YPdMn (Pmma, No. 51); PBEsol+SOC (remark: not the ground state; doubtful); density of states within about 0.2 eV of the Fermi level: 0.790 states/eV per atom
Zn2EuSb2 (P-3m1, No. 164); PBEsol+SOC; density of states within about 0.2 eV of the Fermi level: 0.871 states/eV per atom; largest spin moment on one atom: 6.536 μB; largest orbital moment on one atom, in size: 0.298 μB
ditungsten trinitride (P6_3/mmc, No. 194), under uniaxial strain of +3.6% in the [0001] direction; MS-PBEl; density of states within about 0.2 eV of the Fermi level: 0.372 states/eV per atom
Lu3NiGa2Al3 (P-62m, No. 189); r²SCAN; density of states within about 0.2 eV of the Fermi level: 0.248 states/eV per atom
Cu5AgP (P4/mmm, No. 123), [110], [001] shear strain component = +6.75%; SOGGA; density of states within about 0.2 eV of the Fermi level: 0.342 states/eV per atom; energy relative to the unstrained cell: 8.832 meV/atom; shear stress: 3.265 GPa
1T-tantalum disulphide, under uniaxial strain of -0.75% in the [11-20] direction; r2SCAN+D3(BJ); density of states within about 0.2 eV of the Fermi level: 0.497 states/eV per atom; mean Fermi velocity: 5.345 10⁵ m/s; energy relative to the unstrained cell: 0.570 meV/atom; uniaxial stress, positive in tension: -1.253 GPa
BaPd2P2 (C2/m), at 3 GPa; r²SCAN (remark: doubtful); density of states within about 0.2 eV of the Fermi level: 0.387 states/eV per atom
Zr2NbSi2 (P4/mbm, No. 127), under uniaxial strain of -3.6% in the [110] direction; SG4; density of states within about 0.2 eV of the Fermi level: 0.418 states/eV per atom; energy relative to the unstrained cell: 20.58 meV/atom; uniaxial stress, positive in tension: -10.38 GPa
Ti3SiB (Cmcm, No. 63), using the Ti3SiC cell parameters; optPBE-vdW; density of states within about 0.2 eV of the Fermi level: 0.722 states/eV per atom
Nb3Se2 (I4/mmm, No. 139), +3% biaxial strain parallel to (001), zero out-of-plane strain; LDA; density of states within about 0.2 eV of the Fermi level: 0.491 states/eV per atom
GeBi2Se2Te2 (R-3m, No. 166); HSE12s; density of states within about 0.2 eV of the Fermi level: 0.400 states/eV per atom
Pt2NiGa (P4/mmm); WC; density of states within about 0.2 eV of the Fermi level: 0.946 states/eV per atom; mean Fermi velocity: 2.689 10⁵ m/s; largest spin moment on one atom: 0.001 μB